{"compound": "ThAsS", "space_group": "P4/nmm", "system": "neutral As vacancy, 24-atom cell", "method": "SG4", "remark": "doubtful", "near-Fermi-level density of states (DOS, window half-width ≈ 0.4 eV) [states/eV per atom]": 0.413}
{"compound": "RbLiSe", "space_group": "P4/nmm", "system": "neutral H interstitial (H_i), periodic cell with 24 atoms", "method": "DFT-r2SCAN", "total magnetization of the cell [μB]": 1, "largest local magnetic moment (spin contribution) [μB]": 0.291}
{"compound": "(010)-oriented La6CO5 surface", "space_group": "C2/m", "system": "thickness t = 16.4 Å", "method": "HISS", "remark": "doubtful: it includes the strain energy of another functional's geometry", "surface energy per unit area [J m-2]": 1.1}
{"compound": "InGaPSb", "space_group": "P3m1", "system": "Si substituting for P (Si_P), 25% Si doping", "method": "WC", "near-Fermi-level density of states (DOS, window half-width ≈ 0.4 eV) [states/eV per atom]": 0.168}
{"compound": "PdAu2Sn4", "space_group": "C2/m", "system": "(010) surface, 8.3 Å film", "method": "DFT-r2SCAN", "work function Φ [eV]": 4.4}
{"compound": "ScHf5N6", "space_group": "C2/m", "system": "C substituting for N (C_N) (site 1 of 2), 1 of 18 replaced", "method": "DFT-r2SCAN", "a-axis lattice constant [Å]": 5.542, "unit cell dimension b [Å]": 9.608, "unit-cell edge length c [Å]": 5.537, "avg. dopant–NN distance (6 neighbors) [Å]": 2.232, "volumetric strain based on volume per atom [%]": 0.499}
{"compound": "(100)-oriented Ti4Nb2CN5 surface", "space_group": "C2/m", "system": "thickness t = 13.6 Å", "method": "r2SCAN+D3(BJ)", "near-Fermi-level density of states (DOS, window half-width ≈ 0.2 eV) [states/eV per atom]": 0.416}
{"compound": "Ti2Co", "system": "(001) film, about 10 Å thick ({100} on the underlying cubic axes), with Zr for the outermost Ti", "method": "DFT-HSE06", "total magnetic moment per atom [μB/atom]": 0.6}
{"compound": "CuHg2GaSe4", "space_group": "I-4", "system": "Sn substituting for Ga (Sn_Ga), 1 of 5 replaced", "method": "DFT-HSE06", "calculated maximum gap around the Fermi energy [eV]": 0.231, "calculated energy gap between occupied and unoccupied states [eV]": 0.000}
{"compound": "KNaMg2P2", "space_group": "P4mm", "system": "neutral Na-on-Mg antisite defect (Na_Mg), periodic cell with 24 atoms", "method": "DFT (LDA)", "remark": "doubtful: the moment doesn't fit the electron count, so bands are partly filled on this k-mesh", "total magnetization of the cell [μB]": 0.839, "largest local magnetic moment (spin contribution) [μB]": 0.079}
{"compound": "Sr2Pd3ZnAl2Ga2", "space_group": "I212121", "method": "DFT (LDA)", "remark": "doubtful: it includes the strain energy of another functional's geometry", "mixing energy relative to Sr2Pd3ZnGa4 and Sr2Pd3ZnAl4 in the P-4m2 structure [meV atom⁻¹]": -0.257}
{"compound": "(010)-oriented TlInF3 surface", "space_group": "C2/m", "system": "thickness t = 8.7 Å", "method": "DFT (LDA)", "ionization energy [eV]": 5.7}